First-principles data

Task: estimate the r2SCAN+rVV10 result for SrEuZnTe3 in Cmcm.
Answer: absolute local spin moment on Eu including SOC 6.86 μ_B and net spin magnetic moment including spin–orbit interaction 6.98 μB per formula unit

Q: What does r2SCAN+U give for WUK2O6 in I4/mmm, #139?
A: The absolute local spin moment on U including SOC is 0.81 μ_B and the absolute local spin moment on W including SOC is 0.38 μ_B.

Q: What does r²SCAN give for IrEuCa2O6 in R-3, #148?
A: The absolute local spin moment on Eu including SOC is 6.02 μ_B, the absolute local spin moment on Ir including SOC is 0.83 μ_B, the absolute local spin moment on O including SOC is 0.14 μ_B and the net spin magnetic moment including spin–orbit interaction is 4.17 μB per formula unit.

Q: What does r2SCAN+U give for Pu2NaKBr8 in P2/m, #10?
A: The absolute local spin moment on Pu including SOC is 4.63 μ_B.

Q: What does r2SCAN+U give for Fr2CuCr4O14·2H2O in P-1, #2?
A: The absolute local spin moment on Cu including SOC is 0.75 μ_B and the net spin magnetic moment including spin–orbit interaction is 1.00 μB per formula unit.

Task: estimate the r²SCAN result for NbMg14Sb in P-6m2, #187.
Answer: absolute local spin moment on Nb including SOC 1.18 μ_B

Task: estimate the r²SCAN result for ZnPt14V in P4/mmm, #123.
Answer: absolute local spin moment on V including SOC 1.00 μ_B

Task: estimate the r²SCAN result for Sn2Pt2VSc in Pmn2_1, #31.
Answer: absolute local spin moment on V including SOC 1.42 μ_B